{"compound": "K2CaCl4", "space_group": "C2/m, monoclinic", "system": "+1% (010) biaxial strain", "method": "MACE-MPA-0 (machine-learned potential)", "energy relative to the unstrained cell [meV/atom]": 0.565, "mean in-plane stress, positive in tension [GPa]": 0.287}
{"compound": "PdF4 (palladium tetrafluoride)", "space_group": "Fdd2, orthorhombic", "system": "+1.6% (001) biaxial strain", "method": "DFT-r2SCAN", "remark": "doubtful", "mean electronic relative permittivity": 4.088, "long-wavelength refractive index (mean over directions)": 2.022}
{"compound": "Hg3STe2", "space_group": "Imm2", "method": "r2SCAN+D3(BJ)+SOC", "formation energy [eV/atom]": -0.22}
{"compound": "Na3TaS2Se2", "space_group": "Fmm2, orthorhombic", "method": "vdW-DF2", "lowest optical phonon at the zone centre (negative if imaginary) [cm⁻¹]": 72.67}
{"compound": "PdSnSb2", "space_group": "Cmmm", "method": "r2SCAN-L", "calculated band gap [eV]": 0.00}
{"compound": "PtNiCu2", "space_group": "I4/mmm, tetragonal", "method": "DFT-r2SCAN", "calculated band gap [eV]": 0.00}
{"compound": "Ta5Al", "space_group": "Cmmm, orthorhombic", "method": "DFT-HSE06", "volume [Å³/atom]": 17.7}
{"compound": "Hf2CoSn3", "space_group": "Cmmm, orthorhombic", "method": "PBEsol+SOC", "density of states within about 0.2 eV of the Fermi level [states/eV per atom]": 0.855}
{"compound": "La2Mn2O3Te2", "space_group": "I4/mmm, tetragonal", "system": "-2.4% (100) biaxial strain", "method": "DFT-HSE06", "lowest optical phonon at the zone centre (negative if imaginary) [cm⁻¹]": 65.70}
{"compound": "Pb3Ge5", "space_group": "Amm2, orthorhombic", "method": "DFT-PBEsol", "remark": "without LO-TO splitting", "highest zone-center phonon [cm-1]": 229}
{"compound": "PbTe2", "space_group": "Pa-3", "method": "DFT-r2SCAN", "lowest optical phonon at the zone centre (negative if imaginary) [cm⁻¹]": 18.31}
{"compound": "ordered Sn0.5Si0.5O2", "space_group": "Cmmm, orthorhombic", "method": "PET-OMAD-S (machine-learned potential)", "shear modulus (Hill average) [GPa]": 127.6, "Young's modulus (Hill average) [GPa]": 324.9, "Poisson's ratio (Hill average)": 0.273, "longitudinal speed of sound in a polycrystal [km/s]": 8.340, "transverse speed of sound in a polycrystal [km/s]": 4.662, "elastic Debye temperature [K]": 718.8}